Simulation summary

- CdSiP$_{2}$ chalcopyrite, under uniaxial strain of -0.8% in the [110] direction: r2SCAN m$_{e}$* 0.34 m0